Computed values

With r2SCAN, we obtain for the (011) surface of RbV3O8 (space group P21/m) (ending in O over O and O) a tensile surface stress averaged over directions of 0.3 N/m.

Calculations on a (10$\bar{1}$)-oriented In$_5$Co$_2$Zr$_4$ surface (space group P2/m) (In-terminated, with In beneath) with r2SCAN yield a tensile surface stress averaged over directions of 0.8 N/m.

With r2SCAN, we obtain for a (100)-oriented AlAg$_2$BO$_4$ surface (space group I$\bar{4}$) (O-terminated, with O beneath) a tensile surface stress averaged over directions of 1.9 N/m.

With r2SCAN, we obtain for a (101)-oriented Ag$_4$Ca surface (space group I4/m) (terminated by a half-occupied layer of Ca, with Ag beneath) a tensile surface stress averaged over directions of 1.2 N/m.

With r2SCAN, we obtain for a (101)-oriented Cu$_4$Pt surface (space group I4/m) (Cu-terminated, with Cu and Pt beneath) a tensile surface stress averaged over directions of 1.0 N/m.

With r2SCAN, we obtain for the (01-1) surface of Ni8GeSi7 (space group P-1) (ending in Ni over Si, Si and Ni) a tensile surface stress averaged over directions of 1.9 N/m.

Calculations on a (01$\bar{1}$1)-oriented Nb$_2$SrBa$_3$O$_9$ surface (space group P$\bar{3}$m1) (terminated by a half-occupied layer of BaO, with Ba beneath) with r2SCAN yield a tensile surface stress averaged over directions of 0.3 N/m.

Calculations on a (111)-oriented Nb$_4$Ti surface (space group Fmmm) (Nb-terminated, with Nb and Ti beneath) with r2SCAN yield a tensile surface stress averaged over directions of 1.4 N/m.